Compound, Space group, System, lab value, Theory, Remark, Result
NaFe3(SO4)2(OH)6, C2, -, "NaFe3(SO4)2(OH)6 (natrojarosite, R-3m): density 3.18 g/cm³", r²SCAN+U, -, mass per unit volume 3.14 g/cc; energy relative to competing phases -13 meV per atom
spinel Ni2GeO4, -, -, -, DFT-r2SCAN, -, net spin moment 0.00 μ_B/atom
Cs2K4Pd3C6, C2/m, -, -, DFT-r2SCAN, -, G 15 GPa; Young's modulus (Y) 39 GPa
W3O8, Cmmm, -, -, r²SCAN+U, -, mass per unit volume 8.97 g/cc; energy relative to competing phases 152 meV per atom
Lu4Ti3O12, P1, -, -, DFT-r2SCAN, -, bulk modulus B 155 GPa
AlV3O6F2, Pmma, temperature: 300, -, DFT-HSE06, without scattering by spins, "highest principal lattice thermal conductivity at room temperature from the Peierls–Boltzmann equation with the HSE06 hybrid functional 31.62 W/(m K); direction-averaged LTC in the isotopically pure limit at room temperature (phonon BTE at the HSE06 level) 18.60 W/(m K); 300 K lattice thermal conductivity (LTC) along a from the Peierls–Boltzmann equation using HSE06 20.52 W/(m K); κL along b at room temperature (BTE, HSE06) 31.62 W/(m K); c-axis κl at room temperature obtained by solving the BTE at the HSE06 level 3.51 W/(m K)"
Ir2Sn3, P-3m1, -, -, DFT-r2SCAN, -, degree of current spin polarization (negative when minority-spin dominated) 0.00 %; lowest Drude plasma frequency in any crystal direction 3.39 eV; maximum plasma frequency over all directions 4.79 eV; resistivity × mean free path (ρλ) 20.8 10⁻¹⁶ Ω m²; resistivity times electron mean free path along the axis where the product is smallest 17.9 10⁻¹⁶ Ω m²; (ρλ)_max (worst axis) 30.9 10⁻¹⁶ Ω m²
TlIn3F6, P4/mmm, -, -, r²SCAN+rVV10, -, degree of current spin polarization (negative when minority-spin dominated) 0.00 %; rms group velocity of electrons at the Fermi energy 4.23 10⁵ m/s; lowest Drude plasma frequency in any crystal direction 1.18 eV; resistivity × mean free path (ρλ) 41.4 10⁻¹⁶ Ω m²; resistivity times electron mean free path along the axis where the product is smallest 30.5 10⁻¹⁶ Ω m²; (ρλ)_max (worst axis) 143.7 10⁻¹⁶ Ω m²